Calculated properties

At the r2SCAN+rVV10 level, the Nb(110)–PtCoO₂(01−12) (delafossite structure) interface (remark: this method failed its lab check) shows a separation work of 3.94 J/m², a work of adhesion (capped at twice the metal surface energy) of 3.94 J/m² and a Young–Dupré contact angle of 54 °. According to DFT-r2SCAN, the HfW₂/Si(111) contact has an interfacial energy σ of 0.15 J/m².